First-principles data

compound & case & functional & remark & Bader charge on the kicked Si atom before the kick [e] & average net atomic charge (Bader) per Ge atom bonded to it before the recoil is applied [e] & average net atomic charge (Bader) per Si atom bonded to it before the recoil is applied [e] \\
\hline
Si0.5Ge0.5(100)-(2×1), with one H on each dimer atom, then modified (added O: 13.1 per nm²) & recoil ejection of SiO2(OH)2 from the surface, kick along the outward normal to the group SiO2(OH)2 as a whole with ligands that it shared with its neighbours, which has 1 O-Ge and 1 O-Si bonds to the surface and whose Si lies 1.80 Å below the highest atom, 1.22 nm² cell at 0 K & r2SCAN & Bader's method divides the host's own bonds unreliably & 3.22 & 0.89 & 2.58 \\